Computed values

CsLaHfZrO6 (Cm), 1 + 1 superlattice
functional: r2SCAN
directionally averaged hole effective mass (harmonic mean): 1.434 mₑ

InGaS2, sheet, two layers, parallel, S over S
functional: HSE06@PBE
calculated E$_{gap}$: 2.42 eV

thallium oxide Tl$_2$O, freestanding sheet, two monolayers stacked with a 180° twist, thallium above deeper-lying thallium
functional: HSE06@PBE
calculated E$_{gap}$: 1.30 eV

iron cobalt boride FeCoB$_2$ (Pmn2$_1$)
functional: MACE-MPA-0 (machine-learned potential)
shear modulus (VRH average): 156.3 GPa
E$_{Hill}$: 390.8 GPa

Zn$_3$Mg$_3$SSe$_5$ (Cm), m/n superlattice, m = 2, n = 2
functional: PBEsol
conduction-band effective mass: 0.14 mₑ

scandium tantalum niobium oxide Sc$_2$TaNbO$_8$ (Cmmm), m/n superlattice, m = 1, n = 1
functional: r2SCAN
cell volume per atom: 11.9 Å³ per atom

VPO3, sheet, two layers, turned 180°, O over O
functional: PBE+D3(BJ)
remark: doubtful: the cells may be in different spin or electronic states, so their differences needn't come from the stated change
lattice parameter along the a axis: 5.001 Å
average nearest-neighbor distance: 1.692 Å
vertical distance between the top and bottom atoms: 8.697 Å

Zn2AsBr, 2D sheet
functional: PBE+D3
remark: doubtful
ionization energy: 4.12 eV

yttrium aluminum indium nitride Y$_4$AlInN$_6$ (Pmmn), m/n superlattice, m = 2, n = 2
functional: LDA
calculated E$_{gap}$: 0.80 eV

PbSnSTe (Pm), m/n superlattice, m = 3, n = 3
functional: r2SCAN
remark: doubtful: it includes the strain energy of another functional's geometry
formation energy from the elements: -0.43 eV per atom

iron manganese cobalt boride Fe$_2$MnCoB$_4$ (Pm), m/n superlattice, m = 1, n = 1
functional: PET-OMat-S (machine-learned potential)
formation energy from the elements: -0.39 eV per atom

Al$_2$AsP (R3m), m/n superlattice, m = 2, n = 2
functional: SevenNet-0 (machine-learned potential)
cell volume per atom: 22.1 Å³ per atom